{"formula": "1T-hafnium disulphide", "xc": "HSE06 + SOC", "undoped conductivity over relaxation time (a, 900 K) [×10¹⁸ per Ω m s]": 0.00024, "undoped conductivity over relaxation time (c, 900 K) [×10¹⁸ per Ω m s]": 0.00020}
{"formula": "MgNi3B2", "sg": "P6422", "case": "electrons", "xc": "r2SCAN + SOC", "remark": "The undoped crystal's own electrons and holes change the coefficient by 10 μV/K or more up to 10²¹ per cm³ at 300 K, up to 10²¹ at 600 K and up to 10²¹ at 900 K, and the second set's often at heavier doping and lower temperature too. Those values, of which some even have their sign reversed, hang on the overlap, and on giving electrons and holes the same relaxation time. r2SCAN can close a real gap", "Seebeck coefficient at 900 K (doping 1e+18 per cm³) [μV/K]": 26, "Seebeck coefficient at 900 K (doping 1e+19 per cm³) [μV/K]": 26, "Seebeck coefficient at 900 K (doping 1e+20 per cm³) [μV/K]": 25, "Seebeck coefficient at 900 K (doping 1e+21 per cm³) [μV/K]": 9}